[DFT-HSE06] diamond cubic Si (No. 227), Au–Al defect pair (Au_Si–Al_Si), charge -1, spin 1/2, about Cs symmetry, nucleus: Au with 3 Si at 2.36 to 2.40 Å and 1 Al at 2.53 Å, part of the defect, 2.4 Å from the atom with the most spin: atomic spin population (Voronoi partitioning) = 0.173 electrons, l = 0 projected spin population in the atom's PAW sphere = -0.003 electrons, p contribution to the site's PAW-sphere spin magnetisation = 0.082 electrons, Nd↑ − Nd↓ in the atom's PAW sphere = 0.039 electrons